{"compound": "Cu3AuAg8", "space_group": "C2/m", "method": "DFT (PBEsol)", "remark": "doubtful: the cell and its end members may not have kept one structure", "energy of mixing ΔE_mix (reference states: AuAg2 and CuAg2, both in space group Immm) [meV per atom]": 18.44}
{"compound": "Ag4AuCu", "space_group": "C2/m", "method": "HSE06 hybrid DFT", "remark": "doubtful: the cell and its end members may not have kept one structure", "energy of mixing ΔE_mix (reference states: AuAg2 and CuAg2, both in space group Immm) [meV per atom]": 7.116}